rubidium fluosilicate in No. 225 by r2SCAN => atomic volume 17 A^3/atom